gas-phase dissociative electron attachment e⁻ + AlMe3(NHMe2) → AlMe2(NHMe2) + CH3⁻ / r²SCAN-D4//ωB97X-D3(BJ) (remark: not checked against measurements) / thermochemical onset at 0 K: 3.51 eV
(111) surface of L1_2 Al3Li with one O adatom per cell, slab supercell with a 111 Å² surface area per side / r²SCAN + Boltzmann transport (remark: this method missed its lab check on pure metals) / complement of the specularity parameter, 1 - p (0 for specular scattering): 0.685 / thickness-normalized surface resistivity contribution, Δρ·t per surface, thick film: 9.92 μΩ cm nm / diffuse scattering cross section per defect: -0.1 Å² / rise in ρd above the clean-surface value, normalised to one defect per nm²: -0.01 μΩ cm nm
gas-phase dissociative electron attachment e⁻ + 1,3-C4H6 → CH2CHCHCH + H⁻, parent molecule: 1,3-butadiene / r²SCAN-D4//ωB97X-D3(BJ) (remark: not checked against measurements) / thermochemical onset at 0 K: 3.86 eV
the gas-phase reaction ZnH(NiPr2) → Zn + HNiPr2 / transition-state theory on ωB97M-V//PBE0-D3(BJ) (remark: not checked against measurements; spin-contaminated) / log10 k_uni (s⁻¹) in the high-pressure limit at 200 °C: -16.7 / log10 k_uni (s⁻¹) in the high-pressure limit at 300 °C: -11.4 / log10 k_uni (s⁻¹) in the high-pressure limit at 400 °C: -7.7
breaking of the Si-O bond in a cluster model of SiO2, Si(OH)3-OSiH3, on reaction with H2F3⁻ in the aqueous phase, 3 extra explicit H2O, [etchant] = 1 M, associative pathway / PBE0-D3(BJ)/SMD//B3LYP-D4 (remark: this method missed its lab check) / effective activation Gibbs energy at 25 °C (maximum rise above the lowest preceding minimum, reactants included): 54.1 kJ mol⁻¹ / log10 of the per-bond transition state theory rate in s⁻¹ at 25 °C in 1 M etchant: 3.3
the gas-phase silylation RhCl(PF3)2 + SiH2Cl2 → Rh(SiHCl2)(PF3)2 + HCl / ωB97X-D3(BJ) / S(TS) − ΣS(isolated starting reactants) at 298 K and 1 bar for step 2 of 2 on the singlet path: -172.7 J/(mol K) / vibrational zero-point term in H(TS) − H(separated reactants) for elementary step 2 of 2 along the singlet route: -5.1 kJ mol⁻¹
polar o-ZrO2 with 6.25% of the cations replaced by Al and 1.56% of the O sites left vacant as compensation, unstressed, disorder represented by a single Zr30Al2O63 quasirandom cell / r²SCAN+rVV10 / average Z*_Born(Al): 3.37 e / average Z*_Born(Zr): 5.33 e / average Z*_Born(O): -2.64 e
MgO, Mg-site In / r²SCAN with HSE06 band edges (remark: a further charge may be stable; this method missed its lab check) / highest thermodynamically stable charge state: 1 e / minimum stable charge state: 0.00 e
a free-standing (201) film of 8 cation layers cut from antipolar orthorhombic (Pbca) HfO2, indexed on a 10.0 × 5.2 × 5.0 Å cell, bare / one-shot HSE06 on r²SCAN+rVV10 orbitals and geometries (remark: not checked against measurements; the k-mesh can miss a band edge) / electron affinity E_vac − EC (bulk EC, avg. of both faces): 1.13 eV
polar o-HfO2 with 3.12% of the cations replaced by Mg and 1.56% of the O sites left vacant as compensation, on a (111) polar-phase template at -2% epitaxial strain, in its own energetically favored orientation, one Hf31MgO63 quasirandom configuration / r²SCAN+rVV10 / cell volume normalized per cation site: 32.39 Å^3 / average biaxial film stress σf (compressive negative): -8.1 GPa
cyclo[SiSiSi]* ring opening to SiSiSi* over Ru(10-15) / harmonic transition-state theory on r²SCAN+rVV10//rev-vdW-DF2 (remark: the same calculation in rev-vdW-DF2 missed its lab check on barriers; an adsorbate's atoms are at most weakly bonded to each other) / 200 °C forward rate constant, log10(k/s⁻¹): 1.7 / 300 °C forward rate constant, log10(k/s⁻¹): 3.7 / 400 °C forward rate constant, log10(k/s⁻¹): 5.0 / log10(k_−1/s⁻¹), reverse step, T = 300 °C: -4.9
RuSi (space group #221), Si vacancy / r²SCAN + dilute-defect thermodynamics (remark: this method missed its lab check on diffusion in compounds) / effective formation energy at 300 °C in the stoichiometric crystal: 0.46 eV / effective defect formation energy E_f,eff from the local Arrhenius slope of concentration at 300 °C, off-stoichiometric with 0.2 at.% excess Ru: 0.01 eV / effective defect formation energy E_f,eff from the local Arrhenius slope of concentration at 300 °C, off-stoichiometric with 0.2 at.% excess Si: 0.90 eV